{"compound": "amorphous InGaZnO4", "system": "O atom (bonded to 2 In, 1 Ga and 1 Zn; to 1 In, 1 Ga and 2 Zn without the defect; 2.81 Å from the defect) at interstitial H (charge -1; as H on metal; nearest metals In at 1.9 Å, In at 1.9 Å, Ga at 2.8 Å, Ga at 2.8 Å and Zn at 3.2 Å)", "method": "LAK on r2SCAN geometries", "remark": "such values missed their lab check; a learned potential made the glass; usually not the lowest form at this charge; includes a lasting rearrangement of the glass; the sign means little, as η is near 1", "C_Q (e²qQ/h) of ¹⁷O [MHz]": -1.47}